Simulation summary

crystal, symmetry, system, method, remark, strain normal to the (0001) plane [%]
Li2HCl, No. 166, +3% biaxial strain in the (0001) plane, PBEsol, -, -1.215
Nb4WSe10, No. 160, +3% biaxial strain in the (0001) plane, r2SCAN+rVV10, -, -1.419
NaBaVF6, P312, -1% biaxial strain in the (0001) plane, HSE06, -, 1.205
CaZnSi, P63/mmc, -2.25% biaxial strain in the (0001) plane, r2SCAN, -, 2.024
Fe2Mn3Pt, No. 164, -1.2% biaxial strain in the (0001) plane, PBEsol, -, 0.774
Hf4TiS5Se5, No. 156, +1% biaxial strain in the (0001) plane, r2SCAN+D3(BJ), -, -0.459
WN (tungsten mononitride), No. 186, +1.6% biaxial strain in the (0001) plane, r2SCAN, -, -1.074
MnAl2TiO6, No. 146, +1% biaxial strain in the (0001) plane, HSE06, not the ground state, -0.656
Sn2SiGe2, No. 160, +1.2% biaxial strain in the (0001) plane, r2SCAN, -, -0.567
Ta4SnC2As, No. 187, +0.8% biaxial strain in the (0001) plane, r2SCAN, -, -0.822
Mn3Fe2Co2, No. 160, +1% biaxial strain in the (0001) plane, r2SCAN, -, -0.448
TaMo3Se8, P-6m2, -1.6% biaxial strain in the (0001) plane, r2SCAN+D3(BJ), -, 0.646
IrCo2, P-3m1, +0.8% biaxial strain in the (0001) plane, PBEsol, -, -0.399
Mo2Si, No. 162, -0.75% biaxial strain in the (0001) plane, r2SCAN, -, 0.973
MgPb3Sn2S6, No. 156, -0.5% biaxial strain in the (0001) plane, r2SCAN, -, 0.472
NbMo3CN3, No. 156, +2.4% biaxial strain in the (0001) plane, r2SCAN, -, -1.353
SrCuTeO6, No. 163, +0.8% biaxial strain in the (0001) plane, r2SCAN, -, -0.708
NiCu2Sn4, No. 166, -3% biaxial strain in the (0001) plane, r2SCAN, -, 3.008
W2S3Se, No. 160, -3.6% biaxial strain in the (0001) plane, r2SCAN+D3(BJ), -, 1.896
SiGe3, No. 156, +3% biaxial strain in the (0001) plane, r2SCAN, -, -0.829
NbSnS2Se2, No. 164, +0.5% biaxial strain in the (0001) plane, r2SCAN+D3(BJ), -, -0.347
MoVTe4, No. 164, -2% biaxial strain in the (0001) plane, r2SCAN+rVV10, -, 1.054
Ba3FeTa2O9, P-3m1, -3% biaxial strain in the (0001) plane, r2SCAN, -, 1.998
Sn3Ge12Si, No. 160, -1.6% biaxial strain in the (0001) plane, r2SCAN, -, 0.653
ZrAu2Al, P63/mmc, -2.4% biaxial strain in the (0001) plane, r2SCAN, -, 2.936
Sc2Ti3N4, No. 164, +1% biaxial strain in the (0001) plane, r2SCAN, -, -0.435
MgZn5Se2Te4, No. 156, -1.2% biaxial strain in the (0001) plane, HSE06, -, 0.715
Hf2NbSe3Te3, No. 156, +1% biaxial strain in the (0001) plane, r2SCAN+rVV10, -, -0.526
Ba2PbTe3, No. 164, +2% biaxial strain in the (0001) plane, HSE06, -, -2.092
RbCdSbCl6, No. 149, -1.2% biaxial strain in the (0001) plane, HSE06, -, 1.770
Zr4Ir2Co, No. 166, -1% biaxial strain in the (0001) plane, PBEsol, -, 1.453
Zr3Se2Te4, No. 164, -2.25% biaxial strain in the (0001) plane, r2SCAN+D3(BJ), -, 1.195